Computed values

compound & symmetry & case & functional & electron work function [eV] \\
\hline
Hf3Ge(110) & P42/n & terminated by 2 Hf over HfGe & r²SCAN & 3.51 \\
Fe3Co(001) & I4/mmm & terminated by FeCo over 2 Fe & r²SCAN & 3.71 \\
ordered Ba0.0625Sr0.9375(100) & P4/mmm & terminated by 8 Sr over BaSr7 & r²SCAN & 2.56 \\
Co2O(PO4) & I41/amd & (103) surface, ending in O over O & r²SCAN & 7.88 \\